Computed values

crystal & space group & case & theory & remark & E$_{surf}$ [J m⁻²] \\
\hline
ScNbO$_4$ & Cmcm & (010) surface & DFT (r2SCAN) & - & 0.67 \\
anti-Th3P4-type Y$_4$Sb$_3$ & - & (321) surface & r2SCAN+rVV10 & - & 1.14 \\
Sr$_2$Cu$_3$O$_4$Cl$_2$ & I4/mmm & (114) surface & DFT (r2SCAN) & may be polar & 0.70 \\
Ti$_4$Co$_3$ & R$\bar{3}$ & (10$\bar{1}$1) surface & DFT (r2SCAN) & - & 2.26 \\
ScCo$_6$Ge$_6$ & P6/mmm & (10$\bar{1}$1) surface & DFT (r2SCAN) & - & 1.56 \\
olivine-type Ca$_2$GeO$_4$ & - & (121) surface & DFT (r2SCAN) & - & 1.11 \\
Cu$_2$CdSiTeSe$_3$ & Cm & (11$\bar{2}$) surface & DFT (r2SCAN) & - & 0.41 \\
Al$_2$SiTe & Pna2$_1$ & (110) surface & r2SCAN+rVV10 & may be polar & 0.79 \\
Ta$_4$C$_3$ & R3m & (0001) surface & DFT (r2SCAN) & - & 2.81 \\
TmNi₆Si₄ (11-21) surface & P-6m2, no. 187 & non-spin-polarized & DFT (r2SCAN) & - & 1.95 \\
VWNi$_6$ & P4/mmm & (111) surface & DFT (r2SCAN) & - & 2.82 \\
Tm$_4$PdTl & F$\bar{4}$3m & (331) surface & DFT (r2SCAN) & - & 1.21 \\
Nb$_4$Pd$_5$ & I4/mmm & (100) surface & DFT (r2SCAN) & - & 1.87 \\
Ca$_4$Hf$_4$O$_{11}$ & Pm & (10$\bar{1}$) surface & DFT (r2SCAN) & may be polar & 1.35 \\
Ga$_2$Se$_2$S & Imm2 & (010) surface & r2SCAN+rVV10 & - & 0.63 \\
alpha-Ca$_2$SiO$_4$ & P$\bar{3}$m1 & (11$\bar{2}$1) surface & DFT (r2SCAN) & - & 1.13 \\
HgTl$_6$ & R$\bar{3}$ & (32$\bar{5}$1) surface & DFT (r2SCAN) & perhaps lowered by a distortion & 0.33 \\
Ba$_3$O$_2$Br & P2$_1$/m & (100) surface & DFT (r2SCAN) & - & 0.24 \\
Ta$_4$NiAl & P4/mcc & (221) surface, non-spin-polarized & DFT (r2SCAN) & - & 2.77 \\
MgZnSnO4 & P4122 & (001) surface & DFT (r2SCAN) & may be polar & 1.82 \\
Ag2PbCdTe3S & Cm & (221) surface & r2SCAN+rVV10 & - & 0.41 \\
ZrCoSn & P-62m & (11-21) surface & DFT (r2SCAN) & - & 1.50 \\
CaPbTe$_2$ & P4/mmm & (001) surface & DFT (r2SCAN) & - & 0.29 \\
Ba$_3$Ga$_4$O$_9$ & P$\bar{1}$ & (100) surface & DFT (r2SCAN) & - & 0.69 \\